We ran r²SCAN+rVV10 on BaInSn2Br8 (barium indium tin bromide) (P2/m, no. 10) and found that its states at Fermi level with spin-orbit coupling is 0.22 per eV per atom.

We ran r2SCAN on the Zr-Pd-Pt compound ZrPd2Pt5 (I4/mmm, no. 139) and found that its states at Fermi level with spin-orbit coupling is 1.03 per eV per atom.

When the Ti-Mn-Ir-Al compound TiMn3Ir2Al2 (P-4m2, no. 115) is calculated with r2SCAN, the states at Fermi level with spin-orbit coupling is 0.52 per eV per atom and the cohesive energy with spin-orbit coupling is 4.93 eV/atom.

We ran r2SCAN on the Hf-Pd-In compound HfPd5In2 (I4/mmm, no. 139) and found that its states at Fermi level with spin-orbit coupling is 0.22 per eV per atom.